Computed values

compound & case & functional & remark & singlet–triplet splitting ΔE$_{ST}$ (singlet minus triplet, no ZPE) [eV] \\
\hline
gaseous MoCpMe & name: (cyclopentadienyl)(methyl)molybdenum & r2SCAN-D4//ωB97X-D3(BJ) & the singlet is spin-contaminated, so the true gap is probably about twice this & 0.24 \\
gaseous MoCp(NH2) & name: amido(cyclopentadienyl)molybdenum & PBE0-D3(BJ)//ωB97X-D3(BJ) & the singlet is spin-contaminated, so the true gap is probably about twice this & 0.24 \\
gaseous Ir(NH3)⁻ & triplet, in loosely held pieces, anion of: ammineiridium & B2GP-PLYP-D3(BJ)//ωB97X-D3(BJ) & the singlet is spin-contaminated, so the true gap is probably about twice this & 0.47 \\
gaseous MoHCl3 & name: trichlorohydridomolybdenum & ωB97M-V//ωB97X-D3(BJ) & the singlet is spin-contaminated, so the true gap is probably about twice this & 0.37 \\
gaseous Si(NiPr2)⁻ & triplet, anion of: (diisopropylamido)silicon & PBE0-D3(BJ)//ωB97X-D3(BJ) & the singlet is spin-contaminated, so the true gap may differ much; a ground state's spin is unsure; more diffuse functions might bind the anion more & 0.06 \\
gaseous Fe(C4H6)(CO)2 & name: (butadiene)dicarbonyliron & r2SCAN-D4//ωB97X-D3(BJ) & a ground state's spin is unsure & -0.09 \\
gaseous SiF(NH3)⁻ & triplet, in loosely held pieces, anion of: amminefluorosilicon & r2SCAN-D4//ωB97X-D3(BJ) & the singlet is spin-contaminated, so the true gap is probably about twice this & 0.18 \\
gaseous IrCl3(OH)⁻ & triplet, anion of: trichloro(hydroxo)iridium & r2SCAN-D4//ωB97X-D3(BJ) & the singlet is spin-contaminated, so the true gap is probably about twice this & 0.23 \\
gaseous Ta(NEt2) & name: (diethylamido)tantalum & PBE0-D3(BJ)//ωB97X-D3(BJ) & the singlet is spin-contaminated, so the true gap is probably about twice this & 0.33 \\
gaseous Mo(NtBu)(NMe2)⁻ & triplet, anion of: (tert-butylimido)(dimethylamido)molybdenum & B2GP-PLYP-D3(BJ)//ωB97X-D3(BJ) & the singlet is spin-contaminated, so the true gap is probably about twice this; spin-contaminated & 0.23 \\
gaseous RhO⁺ & triplet, cation of: rhodium monoxide & PBE0-D3(BJ)//ωB97X-D3(BJ) & the singlet is spin-contaminated, so the true gap is probably about twice this & 0.35 \\
gaseous CuF2⁺ & triplet, cation of: copper difluoride & B2GP-PLYP-D3(BJ)//ωB97X-D3(BJ) & the singlet is spin-contaminated, so the true gap is probably about twice this; a ground state's spin is unsure & -0.05 \\
gaseous ZrHF & name: fluorohydridozirconium & B2GP-PLYP-D3(BJ)//ωB97X-D3(BJ) & the singlet is spin-contaminated, so the true gap is probably about twice this & 0.14 \\
gaseous HfEt⁻ & triplet, anion of: ethylhafnium & B2GP-PLYP-D3(BJ)//ωB97X-D3(BJ) & the singlet is spin-contaminated, so the true gap is probably about twice this; more diffuse functions might bind the anion more; the ion is at best metastable & 0.17 \\
gaseous Ir(C2H4)⁺ & triplet, cation of: (ethylene)iridium & PBE0-D3(BJ)//ωB97X-D3(BJ) & the singlet is spin-contaminated, so the true gap is probably about twice this & 0.25 \\
gaseous Ta(SH) & name: (sulfanyl)tantalum & ωB97M-V//ωB97X-D3(BJ) & the singlet is spin-contaminated, so the true gap is probably about twice this; a ground state's spin is unsure & 0.31 \\
gaseous MoHF4⁻ & triplet, anion of: tetrafluorohydridomolybdenum & B2GP-PLYP-D3(BJ)//ωB97X-D3(BJ) & the singlet is spin-contaminated, so the true gap is probably about twice this & 0.42 \\
gaseous RhCl(OH)⁺ & triplet, cation of: chloro(hydroxo)rhodium & r2SCAN-D4//ωB97X-D3(BJ) & the singlet is spin-contaminated, so the true gap may differ much & 0.17 \\
gaseous ReO(OH) & name: hydroxooxorhenium & r2SCAN-D4//ωB97X-D3(BJ) & the singlet is spin-contaminated, so the true gap is probably about twice this & 0.17 \\
gaseous Ir(OMe)2⁻ & triplet, anion of: dimethoxoiridium & ωB97M-V//ωB97X-D3(BJ) & the singlet is spin-contaminated, so the true gap is probably about twice this & 0.23 \\
gaseous ZrCpCl & name: chloro(cyclopentadienyl)zirconium & PBE0-D3(BJ)//ωB97X-D3(BJ) & the singlet is spin-contaminated, so the true gap is probably about twice this & 0.15 \\
gaseous Ta(NH2) & name: amidotantalum & PBE0-D3(BJ)//ωB97X-D3(BJ) & the singlet is spin-contaminated, so the true gap is probably about twice this & 0.33 \\
gaseous NbOCl & name: chlorooxoniobium & B2GP-PLYP-D3(BJ)//ωB97X-D3(BJ) & the singlet is spin-contaminated, so the true gap is probably about twice this & 0.27 \\
gaseous TiCl2(NH2)⁻ & triplet, anion of: amidodichlorotitanium & r2SCAN-D4//ωB97X-D3(BJ) & the singlet is spin-contaminated, so the true gap may differ much & 0.16 \\
gaseous MoOCl(NEt2) & name: chloro(diethylamido)oxomolybdenum & ωB97M-V//ωB97X-D3(BJ) & the singlet is spin-contaminated, so the true gap may differ much; a ground state's spin is unsure & 0.07 \\
gaseous RhMeCl2 & name: dichloro(methyl)rhodium & B2GP-PLYP-D3(BJ)//ωB97X-D3(BJ) & a ground state's spin is unsure & -0.07 \\
gaseous TaClBr3⁻ & triplet, anion of: tribromochlorotantalum & B2GP-PLYP-D3(BJ)//ωB97X-D3(BJ) & the singlet is spin-contaminated, so the true gap is probably about twice this & 0.28 \\
gaseous B(AsH3)⁻ & triplet, in loosely held pieces, anion of: (arsine)boron & r2SCAN-D4//ωB97X-D3(BJ) & the singlet is spin-contaminated, so the true gap is probably about twice this & 0.18 \\
gaseous Ir(OAc)2⁺ & triplet, cation of: bis(acetato)iridium & B2GP-PLYP-D3(BJ)//ωB97X-D3(BJ) & the singlet is spin-contaminated, so the true gap is probably about twice this & 0.35 \\
gaseous WMe3⁻ & triplet, anion of: trimethyltungsten & B2GP-PLYP-D3(BJ)//ωB97X-D3(BJ) & the singlet is spin-contaminated, so the true gap is probably about twice this & 0.35 \\
gaseous ReOCl2⁺ & triplet, cation of: dichlorooxorhenium & r2SCAN-D4//ωB97X-D3(BJ) & the singlet is spin-contaminated, so the true gap may differ much; a ground state's spin is unsure & 0.02 \\
gaseous Nb(NMe2)2⁺ & triplet, cation of: bis(dimethylamido)niobium & B2GP-PLYP-D3(BJ)//ωB97X-D3(BJ) & the singlet is spin-contaminated, so the true gap is probably about twice this & 0.24 \\